According to r2SCAN meta-GGA, Pb3Li14Rb2O14 (Immm) has an atomic volume of 11.2 Å3/atom.